With PET-OMat-S (machine-learned potential), we obtain for tetragonal Ru2ZrGe (P4/mmm) (remark: doubtful: the cell and its end members may not have kept one structure) an energy of mixing from RuGe and RuZr in the Pm-3m structure of -94.79 meV/atom.